Computed values

A defect pair of H at an interstitial site and Mg incorporated on the Si sublattice in 4H-SiC (most stable configuration of each charge state) was studied in DFT (r2SCAN) (remark: not checked against measurements), where its trace of the relaxation volume tensor for q = -1, E_F at the VBM equals 10.2 Å³, its relaxation volume for q = -1, E_F at the CBM equals 9.8 Å³, its linear strain dependence of the formation energy under in-plane biaxial tension on (001), defect charge -1, Fermi level pinned at the valence band edge equals -259 meV/%, its minimum ∂E_form/∂ε over orientations, uniaxial tension along [100] with lateral relaxation, charge state -1, Fermi level at E_v equals -113 meV/% and its upper limit over orientations of the formation energy vs. tensile strain slope, uniaxial stress along [100], charge -1, Fermi energy at the valence band edge equals -99 meV/%.